Computed values

- Ti3TaRu3Co in P4mm: MACE-MPA-0 (machine-learned potential) bulk modulus 212 GPa
- trigonal BaSi2 in P-3m1, uniaxial strain ε = -2% along [1-100]: GGA-PBEsol density of states within about 0.2 eV of the Fermi level 0.355 states/eV per atom, mean Fermi velocity 5.953 10⁵ m/s, energy relative to the unstrained cell 2.973 meV/atom, uniaxial stress, positive in tension -1.839 GPa
- Sc4C3 in I-43d, +1.5% biaxial strain in the (001) plane: GLLB-SC calculated smallest direct gap 1.216 eV
- CaNb2In4 in I4/mmm: OFR2 density of states within about 0.2 eV of the Fermi level 0.627 states/eV per atom